DFT results

Formula & Symmetry & Functional & Calculated band gap [eV] & experiment \\
\hline
AlPoI & Pnma & G0W0 with spin-orbit coupling & 2.74 & - \\
ordered Ga$_{0.75}$Al$_{0.25}$N & Cmc2$_1$ & hybrid DFT (HSE06) & 3.80 & Ga0.75Al0.25N (alloy, amorphous): optical gap = 4.1 eV (film, from transmission cutoff near 300 nm, UV-visible transmission) \\
B$_3$ON$_2$F & P2$_1$2$_1$2$_1$ & hybrid DFT (HSE06) & 5.96 & - \\
Sr$_{11}$Si$_4$O$_{19}$ & I$\bar{4}$m2 & hybrid DFT (HSE06) & 3.77 & - \\